First-principles data

ScZn/aluminum nitride (101̄0) interface / DFT (r2SCAN) / areal energy density of the interface: 0.82 J/m2
NbPt₂/O-terminated diamond(001) interface / DFT (r2SCAN) / areal energy density of the interface: -2.61 J/m2
calcium/Ga₂AsSb(001) interface / DFT (r2SCAN) / areal energy density of the interface: -3.56 J/m2
yttrium antimonide/InGaAs₂(110) interface / DFT (r2SCAN) / areal energy density of the interface: -0.59 J/m2
HfRu on AlN(10-10) / DFT (r2SCAN) / areal energy density of the interface: 2.59 J/m2
YPt₂/AlGaAs₂(110) interface / DFT (r2SCAN) / areal energy density of the interface: 0.47 J/m2
Ni3Sb on Si(001) / DFT (r2SCAN) / areal energy density of the interface: -0.60 J/m2
ScIr on InAs(001) / DFT (r2SCAN) / areal energy density of the interface: 0.28 J/m2
RhGa/4H-SiC(0001) interface / DFT (r2SCAN) / areal energy density of the interface: 1.52 J/m2
Pt₃Sn/silicon(110) interface / DFT (r2SCAN) / areal energy density of the interface: -1.11 J/m2
gallium/indium phosphide (110) interface / DFT (r2SCAN) / areal energy density of the interface: 0.52 J/m2
TaPt₃/gallium nitride (0001̄) interface / DFT (r2SCAN) / areal energy density of the interface: 1.91 J/m2
IrGe/AlGaN₂(101̄0) interface / DFT (r2SCAN) / areal energy density of the interface: 1.69 J/m2
Zr3In on GaN(10-10) / DFT (r2SCAN) / areal energy density of the interface: -1.13 J/m2
trinickel boride/silicon(111) interface / DFT (r2SCAN) / areal energy density of the interface: -0.09 J/m2
dinickel silicide/silicon(001) interface, with Y segregated at the interface / DFT (r2SCAN) / areal energy density of the interface: 0.64 J/m2
NbCr₂/germanium(110) interface / DFT (r2SCAN) / areal energy density of the interface: 0.37 J/m2
lanthanum dihydride/3C-SiC(001) interface / DFT (r2SCAN) / areal energy density of the interface: 1.87 J/m2
Hf₂Cu/silicon(111) interface / DFT (r2SCAN) / areal energy density of the interface: -0.16 J/m2
cobalt/Cd₂SeTe(001) interface / DFT (r2SCAN) / areal energy density of the interface: 1.31 J/m2
titanium disilicide/SiGe(001) interface / DFT (r2SCAN) / areal energy density of the interface: 1.57 J/m2
ZrMo₂/silicon(001) interface / DFT (r2SCAN) / areal energy density of the interface: -0.09 J/m2
ScGa on GaN(000-1) / DFT (r2SCAN) / areal energy density of the interface: -0.62 J/m2
Au/Re interface / DFT (r2SCAN) / excess energy per unit interface area: 1.239 J/m2 / work of separation W_sep: 2.387 J/m2